Calculated properties

Calculations on Cl(Br) (next to 3 Mn) in a sheet of PbMn2Br6 (sublattice concentration 1/18) with BEEF-vdW yield a net μ_spin per cell of 30 μB and a maximum local spin moment of 4.470 μB.